a free-standing (001) film of 8 cation layers cut from polar orthorhombic (Pca21) Hf0.5Zr0.5O2, polar axis c, Hf and Zr in alternate planes, in-plane lattice relaxed, with areas as cut, bare, faces named by its polarization as cut by PBEsol on r²SCAN+rVV10 geometries (remark: not checked against measurements; the film left that phase as it relaxed, and what it became depends on the search) -> surface excess energy per unit area relative to the parent crystal, averaged over both sides 1.254 J m-2, energy with respect to the bulk monoclinic (P21/c) phase 314.6 meV per cation